Compound & Case & Theory & Remark & Core-level O 1s binding-energy shift (relative to its element's mean in the defect-free film) [eV] \\
\hline
a-InGaZnO$_4$ at a low density of 4.75 g/cm³ & O atom (of a hydroxyl; neighbours Zn at 2.09 Å (which has 4 O), Zn at 2.11 Å (4 O), In at 2.26 Å (6 O); H at 0.975 Å; 0.98 Å from the defect) at interstitial H (charge +1; as a hydroxyl; nearest metals Zn at 2.4 Å, In at 2.5 Å, Zn at 2.6 Å, Ga at 3.3 Å and Ga at 3.7 Å) & HSE06 ΔSCF on r2SCAN geometries & a learned potential made the glass; without the cell's charged background, about 0.2 eV higher per unit of positive charge & 1.53 \\